According to r2SCAN, TlV3O6(SeO3)2 (P63) has a distance to the next valence band of 0.00 eV.

At the r2SCAN level, Cs₃Ga₄In₅ (No. 119) shows a distance to the next valence band of 0.27 eV.

According to r2SCAN, H₂O₄TbTm (No. 6) has a distance to the next valence band of 0.38 eV.

According to r2SCAN, Na2LiAlAs2 (Cmce) has a distance to the next valence band of 0.00 eV.

According to r²SCAN+rVV10, C₈H₁₁N₅O₃ (No. 2) has a distance to the next valence band of 0.02 eV.

According to r2SCAN, Ba₂GaO₆Sb (No. 225) has a distance to the next valence band of 0.00 eV.

At the r2SCAN level, Ca₂HfS₄ (No. 65) shows a distance to the next valence band of 0.03 eV.

According to r²SCAN+rVV10, CsDyS₄Si (No. 19) has a distance to the next valence band of 0.00 eV.

At the r2SCAN level, Ca3Ga3TaSi2O14 (P321) shows a distance to the next valence band of 0.00 eV.

At the r2SCAN level, B₂Cs₂LiNdO₆ (No. 57) shows a distance to the next valence band of 0.00 eV.

According to r2SCAN, H₂La₂STe (No. 164) has a distance to the next valence band of 0.00 eV.

At the r2SCAN level, Ba2MgPoO6 (Fm-3m) shows a distance to the next valence band of 0.00 eV.